Simulation summary

| crystal | symmetry | functional | remark | volume [A^3/atom] |
|---|---|---|---|---|
| Ag2In3 | P4/mbm, #127 | DFT-PBEsol | - | 22 |
| Cd2HgSSe2 | P3m1, #156 | DFT-PBEsol | - | 27 |
| ZrTiB | Cm | DFT-PBEsol | - | 15 |
| Pu2TaRh9 | P-3m1 | PBEsol+D3(BJ) | doubtful: a missing or small moment may come from starting with too little spin, or none | 14 |
| Mg2HfGa5 | I4/mmm, #139 | DFT-r2SCAN | - | 17 |
| CsYbI3 | Pnma, #62 | DFT-r2SCAN | - | 46 |
| LiAlP2S6 | C2/c | PET-OMat-S+D3(BJ) (machine-learned potential) | - | 20 |
| ordered Sn0.5Ge0.5Si2N4 | Pm, #6 | MACE-MPA-0 (machine-learned potential) | - | 12 |
| Pt4Pd3Sb | I4/mmm, #139 | DFT-PBEsol | - | 15 |
| Ba2EuCu6Al3 | C2/m, #12 | PET-OMat-S (machine-learned potential) | - | 22 |
| Ba8Cu3Au3Zn2 | Fmm2, #42 | PET-OMAD-S (machine-learned potential) | - | 32 |
| Nb4Si4Bi3Sb | I4mm, #107 | PET-OMat-S (machine-learned potential) | - | 20 |
| Sc6Al2N | Fm-3m, #225 | N12 | - | 19 |
| Rh2CuAl3 | P4/mmm | DFT-r2SCAN | - | 13 |
| Y6P2As3Sb | C2/m, #12 | DFT-r2SCAN | - | 25 |
| CdSiSbAs | I212121, #24 | DFT-HSE06 | - | 27 |
| Ta5W4Pt | P4/mmm | DFT-PBEsol | - | 17 |
| RbTcF6 | R-3m, #166 | vdW-DF-C09 | - | 15 |
| MgCdZnSeS2 | C2, #5 | DFT-PBEsol | - | 23 |
| Bi2Si2O7 | C2/m, #12 | TPSS | - | 14 |
| ordered Sn0.8Ge0.2Te | I4, #79 | DFT-r2SCAN | - | 32 |
| ordered Ba0.5Sr1.5Au3 | Amm2, #38 | DFT-r2SCAN | - | 28 |
| Mn2PdPtTe8 | C2/m, #12 | DFT-PBEsol | - | 24 |
| Be4SeO7 | R3, #146 | DFT-r2SCAN | - | 8 |